Computed values

Compound	Space group	System	Theory	Remark	Result
ZrTa2	Fd-3m	neutral H interstitial, 24-atom cell, Ta-rich	PET-OMat-S (machine-learned potential)	-	formation energy -0.68 eV
WMo2Se6	Cm	-	HSE06@PBE	-	calculated smallest direct gap 1.946 eV
Hf3TiS3Se5	Pm	-	r2SCAN+rVV10	-	calculated band gap 0.42 eV
CrMoC	Ima2	-	PBEsol+DMFT	-	largest lasting moment of a d shell in the paramagnet 0.325 μB; largest instantaneous moment of a d shell 1.942 μB; mass enhancement of the quasiparticles 1.255
H4FeNBr3	P63	-	HSE06	doubtful	calculated widest gap near the Fermi level 2.856 eV
Ag6Cu5Al	Amm2	neutral Cu vacancy defect (next to 4 Ag, 2 Al and 6 Cu), 36-atom supercell	r2SCAN	-	density of states within about 0.4 eV of the Fermi level 0.302 states/eV per atom
AgCNS	Pnnm	Ge substituting for N, 1 out of 8	r2SCAN	-	net spin moment of the cell 1 μB; largest spin moment on one atom 0.172 μB
CrRu2Zn(1 1 0) surface	P4/mmm	d_slab = 6.1 Å	HSE06	-	calculated band gap 0.00 eV
Sr3Pt7Au2	C2/m	-	HSE06	-	density of states within about 0.4 eV of the Fermi level 0.410 states/eV per atom
tialite (aluminum titanate)	-	Ru substituting for Ti, 1 out of 6	LDA	doubtful	calculated widest gap near the Fermi level 1.007 eV
Hf2S (dihafnium sulfide)	P-3m1	(11-20) slab, d_slab = 5.1 Å	PBEsol	-	surface energy 1.84 J/m²
Sr5Ga2Bi	Fmmm	Al substituting for Ga, 1 out of 8	HSE06	-	density of states within about 0.4 eV of the Fermi level 0.698 states/eV per atom
BaZn2AlGe(1 0 0) surface	I4mm	d_slab = 8.9 Å	LDA	doubtful: it includes the strain energy of another functional's geometry	surface energy 1.14 J/m²
Co2PtCu2	Immm	-	PBEsol	-	volume 11.8 Å³ per atom
YRh2As2(1 0 0) surface	P4/nmm	d_slab = 4.2 Å	AM05	-	density of states within about 0.2 eV of the Fermi level 0.836 states/eV per atom
Fr3CuAg2Sb2	C2/m	-	PET-MAD-S 1.6 (machine-learned potential)	-	formation energy -0.32 eV per atom
ZrTa5Mo6	C2/m	neutral Ta vacancy (site 2 of 3), 24-atom cell, from the pure elements	r2SCAN+SOC	doubtful: it includes the strain energy of another functional's geometry	formation energy 4.65 eV
Sc2BiSbTe6	Cm	ultrathin sheet, 1L	r2SCAN+D3(BJ)	-	formation energy -0.75 eV per atom
Ni3CuAl4	Pmmm	Co substituting for Cu, 1 in 4	PBEsol	-	density of states within about 0.4 eV of the Fermi level 0.391 states/eV per atom
CrS2 (chromium disulfide)	R3m	ultrathin sheet, number of layers: 2	HISS	-	electron affinity 5.39 eV
Sn5Te6(1 1 0) surface	C2/m	d_slab = 18.6 Å	r2SCAN	-	mean distance to the nearest neighbour 2.989 Å; distance between the film's outermost nuclei 17.66 Å; shortest distance between two atoms 2.909 Å
LaPtBi (lanthanum platinum bismuthide)	P63mc	(11-20) slab, d_slab = 9.4 Å	HSE06	-	calculated band gap 0.62 eV
Tl2SnTe5	Fmmm	Bi substituting for Te (4-fold site), 1 out of 20	r2SCAN	doubtful	substitution energy 0.07 eV
La2PtPdP2	P-6m2	As substituting for P (next to 3 Pd), 1 in 8	r2SCAN	-	lattice constant a 4.262 Å; lattice constant c 8.140 Å; mean distance from the doped site to its 3 nearest neighbours 2.536 Å; change in volume per atom 0.779 %
ErAu2In	Fm-3m	neutral In vacancy, 32-atom cell, from the pure elements	PET-OMat-S (machine-learned potential)	-	formation energy 1.33 eV
MoSn3S4Te4	Cm	Bi substituting for Te (4-fold site), 1 out of 8	HSE06	-	substitution energy 0.45 eV
Ta8B3P	P422	-	SCAN+rVV10	doubtful: it includes the strain energy of another functional's geometry	formation energy -0.58 eV per atom
Pt7Ag4	C2/m	(001) surface, 13.4 Å film	HSE06	-	work function 5.43 eV
MgAgCl3(10-11) surface	R-3	d_slab = 10.7 Å	r2SCAN+D3(BJ)	-	ionization potential 7.26 eV
RbCl (rubidium chloride)	R3m	Se substituting for Cl (site 2 of 2), 1 out of 14	r2SCAN	-	net spin moment of the cell 1 μB
Hg3ZnSe4	I-42m	neutral Se vacancy, 32-atom cell	HISS	-	calculated widest gap near the Fermi level 1.299 eV; calculated gap between filled and empty levels 1.299 eV
Rb3LuSc2Po6	C2/m	-	HSE06	-	formation energy -1.23 eV per atom